DFT results

| formula | space group | case | theory | defect formation energy [eV] |
|---|---|---|---|---|
| HgGeF6 | R-3 | neutral missing fluorine atom, 32-atom host supercell, chemical potentials taken from the elemental phases | DFT-PBEsol | 3.61 |
| Y3Pd3Ag2 | P63/mcm | neutral Y-on-Pd antisite, 32-atom cell, from the pure elements | SevenNet-l3i5 (machine-learned potential) | 2.56 |
| ordered Hf0.5Ti0.5In0.5Al0.5 | P4mm | neutral titanium-on-hafnium antisite defect, 32-atom host supercell, chemical potentials taken from the elemental phases | DFT-r2SCAN | -0.07 |
| ZrHfCN | P4mm | neutral missing hafnium atom (next to 4 C and 2 N), 48-atom host supercell, chemical potentials taken from the elemental phases | DFT-PBEsol | 6.41 |